PET-OMat-S (machine-learned potential) run on Ba4SrGaAl5 (space group P-6m2), neutral Ba-site vacancy (14-fold site), 33-atom supercell, referenced to the pure elements finished: defect formation enthalpy ΔH_f = 1.37 eV
r2SCAN+SOC run on Al6N4PSb (space group Cm), neutral N-site vacancy (site 3 of 4), 24 atoms per supercell finished: average DOS within approximately ±0.4 eV of the Fermi level = 0.122 states/eV per atom